First-principles data

HfAu4Ga, (100) film, about 7 Å thick ({110} on the underlying tetragonal axes) | GGA-PBEsol | lattice parameter a 4.892 Å | cell length b 8.654 Å | average nearest-neighbour interatomic distance 2.806 Å | thickness excluding van der Waals radii 4.983 Å
HfTi₅Co₄Li₆ (space group No. 38) | MACE-MPA-0 (machine-learned potential) | formation enthalpy 0.0 eV atom⁻¹
InAl₃As₂Sb₂ (space group No. 160), neutral Sb-on-In antisite (SbIn), simulation box of 32 atoms | LDA | net magnetic moment of the simulation cell (spin only) 0.000 μB | largest on-site spin moment 0.000 μB
Ta5Si3 (space group Fmmm), Sb substituting for Ta (4-fold site), 1 in 20 | GGA-PBEsol | substitution energy E_sub 4.7 eV
Au₂Al (space group No. 225), (110) surface, 12.7 Å thick layer | HSE03 | computed bandgap energy 0.0 eV; vs experiment: bulk Au2Al (phase not stated): band gap = 0 eV (metallic, no gap)
HfZr₃Ir₄Sn₄ (space group No. 6) | MS-PBEl (remark: doubtful: it includes the strain energy of another functional's geometry) | mixing energy relative to HfIrSn and ZrIrSn in the Pnma structure 0.420 meV per atom
Ta3Mo3Si8 (space group Amm2) | MACE-MPA-0 (machine-learned potential) | volume 14 A^3/atom
NbV₂ (space group No. 194) | r2SCAN+SOC | density of electronic states g(E) within roughly 0.4 eV on either side of the Fermi level 1.006 states/eV per atom
Zn₂InSb₂ (space group No. 164) | HSEsol | density of electronic states g(E) within roughly 0.2 eV on either side of the Fermi level 0.295 states/eV per atom
A15 triniobium aluminide (space group No. 223) | PBEsol+DMFT | largest long-lived d-shell local moment in the paramagnetic state 0.194 μB | instantaneous d-shell moment (maximum over sites) 1.744 μB | quasiparticle mass enhancement 1.133
Mg₄NiCu₂ (space group No. 166), Zn substitutional on Ni (ZnNi), 1/4 substitution | HSE | density of electronic states g(E) within roughly 0.4 eV on either side of the Fermi level 0.295 states/eV per atom
PtNi₂Ga (space group No. 119), neutral Pt-on-Ni antisite (PtNi) (site 2 of 2), supercell size: 32 atoms, reference: pure elements | r²SCAN | formation energy 0.2 eV
ordered Ba₀.₅Ca₀.₅F (space group No. 166), (10-10) surface, 5.0 Å thick layer | SOGGA (remark: doubtful) | E_vac − E_F 2.6 eV
VCrGe₂O₈ (space group No. 44) | WC (remark: doubtful: it includes the strain energy of another functional's geometry) | mixing energy relative to CrGeO₄ and VGeO₄ in the I41md structure -3.668 meV per atom
TiPt6Ga (space group P4/mmm), neutral Ga-on-Pt antisite (next to 2 Ga, 8 Pt and 2 Ti), 32-atom cell, from the pure elements | HSE (remark: doubtful: it includes the strain energy of another functional's geometry) | formation energy -0.7 eV
Pd₃Se₄ (space group No. 166), neutral Se-on-Pd antisite (SePd) (next to 6 Se), simulation box of 28 atoms | HSE03 | density of electronic states g(E) within roughly 0.4 eV on either side of the Fermi level 0.363 states/eV per atom